| Compound | Case | Method | Q_Bader of Ru (ground state) [e] | Final-state partial charge on Ru from Bader analysis, including the charge of the core hole [e] |
|---|---|---|---|---|
| Ru(0001), with a quarter layer of O in hcp hollows (2×2) | surface Ru atom (bonded to O and 9 Ru, and to Zr of the adsorbate; 1.2 Å below the adsorbate-free surface's top heavy atom) beside intact adsorbed Zr(NMe2)4, coverage 0.99 per nm² | r²SCAN on r²SCAN+rVV10 geometries | 0.01 | -0.28 |